FrMo(SO4)2 [P-3]; HSE06; calculated band gap: 3.94 eV